According to r²SCAN, In₆LuScO₂ [Fm3̄m] (same cell size and shape as Y₆LuScO₂) has a N(E) within ~0.2 eV of EF of 0.728 states/eV per atom.